[PBEsol] Bi3TiAl2O9 in P4/mmm, at 4 GPa: change in cell volume = -1.977 %
[r²SCAN] La₂ScFeO₆ in R3̄, under 20 GPa: change in cell volume = -13.01 %
[PBEsol] MgZnO₂ in P3m1, under 3 GPa: change in cell volume = -2.142 %
[r²SCAN] Pt₂Al₃ in P3̄m1, under 12 GPa: change in cell volume = -5.954 %
[PBEsol] Y₂InGaO₆ in P6̄m2, under 4 GPa: change in cell volume = -2.302 %
[PBEsol] HfTi2NiSi4 in Pm, at 20 GPa: change in cell volume = -12.18 %
[r²SCAN] MgPbF6 in P4/mmm, at 1.5 GPa: change in cell volume = -2.190 %
[PBE] MgIrAs₂ in R3m, under 4.5 GPa: change in cell volume = -5.522 %